DFT results

PET-OMat-S+D3(BJ) (machine-learned potential) predicts that In₂B₃N₅ (I4̄m2) has a lowest optical phonon at the zone centre (negative if imaginary) of 32.39 cm⁻¹.
PET-OMat-S (machine-learned potential) gives HfTiGe4 (Amm2) (-2.4% biaxial strain in the (001) plane) a lowest optical phonon at the zone centre (negative if imaginary) of 89.02 cm⁻¹.